Computed values

Crystal & Space group & Case & Theory & Remark & Result \\
\hline
ordered MgZr0.5Ti0.5O3 & #123 & - & SevenNet-0 (machine-learned potential) & - & V/N 13 Å^3/atom \\
double perovskite Ba2YNbO6 & - & +1.5% axial strain in the [111] direction & PW91 & doubtful & reciprocal of the direction-averaged inverse hole effective mass 1.446 m0 \\